Au4RhSc (C2/m) was studied in r²SCAN, where its interband imaginary permittivity ε″ at 0.5 eV equals 67, its interband imaginary permittivity ε″ at 0.75 eV equals 64, its interband imaginary permittivity ε″ at 1 eV equals 41, its interband imaginary permittivity ε″ at 1.25 eV equals 27, its interband imaginary permittivity ε″ at 1.5 eV equals 21 and its interband imaginary permittivity ε″ at 2 eV equals 21.

SrPdAs (I41md) was studied in r²SCAN, where its interband imaginary permittivity ε″ at 3 eV equals 6.6 and its interband imaginary permittivity ε″ at 5 eV equals 6.2.

Within r²SCAN, AuRhHf4 (P4/mmm) is found to have an interband imaginary permittivity ε″ at 3 eV of 17 and an interband imaginary permittivity ε″ at 5 eV of 9.5.

Within r2SCAN+rVV10, AuGe2S2 (C2/m) is found to have an interband imaginary permittivity ε″ at 3 eV of 9.9 and an interband imaginary permittivity ε″ at 5 eV of 8.7.

InW3Te3 (P63/m) was studied in r2SCAN+rVV10, where its interband imaginary permittivity ε″ at 0.5 eV equals 0.18, its interband imaginary permittivity ε″ at 0.75 eV equals 1.6, its interband imaginary permittivity ε″ at 1 eV equals 2.6, its interband imaginary permittivity ε″ at 1.25 eV equals 4.9, its interband imaginary permittivity ε″ at 1.5 eV equals 4.9 and its interband imaginary permittivity ε″ at 2 eV equals 15.

Within r²SCAN, AlAg3Sr4 (Pmm2) is found to have an interband imaginary permittivity ε″ at 0.5 eV of 77, an interband imaginary permittivity ε″ at 0.75 eV of 43, an interband imaginary permittivity ε″ at 1 eV of 26, an interband imaginary permittivity ε″ at 1.25 eV of 18, an interband imaginary permittivity ε″ at 1.5 eV of 13 and an interband imaginary permittivity ε″ at 2 eV of 9.2.

Within r²SCAN, Sn2Ni2La3 (Immm) is found to have an interband imaginary permittivity ε″ at 3 eV of 11 and an interband imaginary permittivity ε″ at 5 eV of 7.3.

Within r²SCAN, RuFe2Ta3 (P4/mmm) is found to have an interband imaginary permittivity ε″ at 0.5 eV of 56, an interband imaginary permittivity ε″ at 0.75 eV of 34, an interband imaginary permittivity ε″ at 1 eV of 36, an interband imaginary permittivity ε″ at 1.25 eV of 33, an interband imaginary permittivity ε″ at 1.5 eV of 28 and an interband imaginary permittivity ε″ at 2 eV of 26.

Al2NbTi3 (P-3m1) was studied in r²SCAN, where its interband imaginary permittivity ε″ at 3 eV equals 19 and its interband imaginary permittivity ε″ at 5 eV equals 6.6.

Within r²SCAN, SnIn2Au2Ag7 (Imm2) is found to have an interband imaginary permittivity ε″ at 3 eV of 10 and an interband imaginary permittivity ε″ at 5 eV of 3.6.

Within r²SCAN, ZnIr2Sc3 (P4/mmm) is found to have an interband imaginary permittivity ε″ at 0.5 eV of 50, an interband imaginary permittivity ε″ at 0.75 eV of 44, an interband imaginary permittivity ε″ at 1 eV of 48, an interband imaginary permittivity ε″ at 1.25 eV of 37, an interband imaginary permittivity ε″ at 1.5 eV of 26 and an interband imaginary permittivity ε″ at 2 eV of 14.

Within r²SCAN, PtPd5Sr4P6 (Immm) is found to have an interband imaginary permittivity ε″ at 0.5 eV of 27, an interband imaginary permittivity ε″ at 0.75 eV of 25, an interband imaginary permittivity ε″ at 1 eV of 19, an interband imaginary permittivity ε″ at 1.25 eV of 12, an interband imaginary permittivity ε″ at 1.5 eV of 14 and an interband imaginary permittivity ε″ at 2 eV of 9.9.

Zn6LaBa2 (P6/mmm) was studied in r²SCAN, where its interband imaginary permittivity ε″ at 0.5 eV equals 67, its interband imaginary permittivity ε″ at 0.75 eV equals 51, its interband imaginary permittivity ε″ at 1 eV equals 42, its interband imaginary permittivity ε″ at 1.25 eV equals 28, its interband imaginary permittivity ε″ at 1.5 eV equals 15 and its interband imaginary permittivity ε″ at 2 eV equals 8.1.

Rh2Th (P63/mmc) was studied in r²SCAN, where its interband imaginary permittivity ε″ at 3 eV equals 20 and its interband imaginary permittivity ε″ at 5 eV equals 14.

Within r²SCAN, AlCr6Ge (Pm-3) is found to have an interband imaginary permittivity ε″ at 0.5 eV of 73, an interband imaginary permittivity ε″ at 0.75 eV of 36, an interband imaginary permittivity ε″ at 1 eV of 22, an interband imaginary permittivity ε″ at 1.25 eV of 27, an interband imaginary permittivity ε″ at 1.5 eV of 28 and an interband imaginary permittivity ε″ at 2 eV of 25.

Au4AgBa (F-43m) was studied in r²SCAN, where its interband imaginary permittivity ε″ at 0.5 eV equals 56, its interband imaginary permittivity ε″ at 0.75 eV equals 34, its interband imaginary permittivity ε″ at 1 eV equals 30, its interband imaginary permittivity ε″ at 1.25 eV equals 28, its interband imaginary permittivity ε″ at 1.5 eV equals 30 and its interband imaginary permittivity ε″ at 2 eV equals 9.7.

Zn3CaBa (Cmcm) was studied in r²SCAN, where its interband imaginary permittivity ε″ at 0.5 eV equals 85, its interband imaginary permittivity ε″ at 0.75 eV equals 57, its interband imaginary permittivity ε″ at 1 eV equals 31, its interband imaginary permittivity ε″ at 1.25 eV equals 25, its interband imaginary permittivity ε″ at 1.5 eV equals 18 and its interband imaginary permittivity ε″ at 2 eV equals 7.2.

In4Zr3Sc (P4/mmm) was studied in r²SCAN, where its interband imaginary permittivity ε″ at 0.5 eV equals 35, its interband imaginary permittivity ε″ at 0.75 eV equals 24, its interband imaginary permittivity ε″ at 1 eV equals 16, its interband imaginary permittivity ε″ at 1.25 eV equals 17, its interband imaginary permittivity ε″ at 1.5 eV equals 19 and its interband imaginary permittivity ε″ at 2 eV equals 16.

Ag7MgBa2 (P-4m2) was studied in r²SCAN, where its interband imaginary permittivity ε″ at 0.5 eV equals 40, its interband imaginary permittivity ε″ at 0.75 eV equals 42, its interband imaginary permittivity ε″ at 1 eV equals 36, its interband imaginary permittivity ε″ at 1.25 eV equals 28, its interband imaginary permittivity ε″ at 1.5 eV equals 19 and its interband imaginary permittivity ε″ at 2 eV equals 10.

Al2Ga2Au5 (P-1) was studied in r²SCAN, where its interband imaginary permittivity ε″ at 0.5 eV equals 84, its interband imaginary permittivity ε″ at 0.75 eV equals 70, its interband imaginary permittivity ε″ at 1 eV equals 50, its interband imaginary permittivity ε″ at 1.25 eV equals 36, its interband imaginary permittivity ε″ at 1.5 eV equals 31 and its interband imaginary permittivity ε″ at 2 eV equals 24.

ordered Mn2NiGe0.5Si0.5 (P-4m2) was studied in r²SCAN, where its interband imaginary permittivity ε″ at 0.5 eV equals 32, its interband imaginary permittivity ε″ at 0.75 eV equals 33, its interband imaginary permittivity ε″ at 1 eV equals 28, its interband imaginary permittivity ε″ at 1.25 eV equals 30, its interband imaginary permittivity ε″ at 1.5 eV equals 28 and its interband imaginary permittivity ε″ at 2 eV equals 21.

Within r²SCAN, Ga9ZrY2 (P4/mmm) is found to have an interband imaginary permittivity ε″ at 3 eV of 15 and an interband imaginary permittivity ε″ at 5 eV of 7.5.

Sr2Mg3Zn4Al (P-4m2) was studied in r²SCAN, where its interband imaginary permittivity ε″ at 3 eV equals 9.2 and its interband imaginary permittivity ε″ at 5 eV equals 2.9.

Nb2RhIr3 (Cmmm) was studied in r²SCAN, where its interband imaginary permittivity ε″ at 0.5 eV equals 52, its interband imaginary permittivity ε″ at 0.75 eV equals 42, its interband imaginary permittivity ε″ at 1 eV equals 37, its interband imaginary permittivity ε″ at 1.25 eV equals 38, its interband imaginary permittivity ε″ at 1.5 eV equals 42 and its interband imaginary permittivity ε″ at 2 eV equals 41.

Al3Au4CuCa2 (P-4m2) was studied in r²SCAN, where its interband imaginary permittivity ε″ at 0.5 eV equals 95, its interband imaginary permittivity ε″ at 0.75 eV equals 55, its interband imaginary permittivity ε″ at 1 eV equals 32, its interband imaginary permittivity ε″ at 1.25 eV equals 28, its interband imaginary permittivity ε″ at 1.5 eV equals 23 and its interband imaginary permittivity ε″ at 2 eV equals 13.

Ga3Cu2Ba3 (C2/m) was studied in r²SCAN, where its interband imaginary permittivity ε″ at 3 eV equals 5.3 and its interband imaginary permittivity ε″ at 5 eV equals 4.2.

CaMgCu4 (F-43m) was studied in r²SCAN, where its interband imaginary permittivity ε″ at 3 eV equals 8.0 and its interband imaginary permittivity ε″ at 5 eV equals 3.7.

Within r²SCAN, Na2TlIn6 (R-3m) is found to have an interband imaginary permittivity ε″ at 3 eV of 8.0 and an interband imaginary permittivity ε″ at 5 eV of 1.7.

Within r²SCAN, Ba2AuAl7 (P4mm) is found to have an interband imaginary permittivity ε″ at 0.5 eV of 62, an interband imaginary permittivity ε″ at 0.75 eV of 42, an interband imaginary permittivity ε″ at 1 eV of 27, an interband imaginary permittivity ε″ at 1.25 eV of 24, an interband imaginary permittivity ε″ at 1.5 eV of 22 and an interband imaginary permittivity ε″ at 2 eV of 25.

Within r²SCAN, Al2Hf4CN (P-3m1) is found to have an interband imaginary permittivity ε″ at 0.5 eV of 32, an interband imaginary permittivity ε″ at 0.75 eV of 24, an interband imaginary permittivity ε″ at 1 eV of 21, an interband imaginary permittivity ε″ at 1.25 eV of 19, an interband imaginary permittivity ε″ at 1.5 eV of 21 and an interband imaginary permittivity ε″ at 2 eV of 15.

AgTi3N (Pm-3m) was studied in r²SCAN, where its interband imaginary permittivity ε″ at 3 eV equals 15 and its interband imaginary permittivity ε″ at 5 eV equals 4.8.

Within r²SCAN, PdWTi2 (P4/mmm) is found to have an interband imaginary permittivity ε″ at 0.5 eV of 58, an interband imaginary permittivity ε″ at 0.75 eV of 48, an interband imaginary permittivity ε″ at 1 eV of 39, an interband imaginary permittivity ε″ at 1.25 eV of 37, an interband imaginary permittivity ε″ at 1.5 eV of 35 and an interband imaginary permittivity ε″ at 2 eV of 41.